Computed values

[r2SCANh] vanadium(III) chloride (VCl3) (space group R-3): μ_spin(V) = 1.74 μ_B
[r2SCAN+D4] LaVI5O16 (space group P21/c): μ_spin(V) = 0.70 μ_B
[revPBE] BaV6O11 (space group P63/mmc): μ_spin(V) = 1.34 μ_B
[r2SCAN-L] alpha-VIr: μ_spin(V) = 0.00 μ_B
[r²SCAN] C15 ZrV2: μ_spin(V) = 1.26 μ_B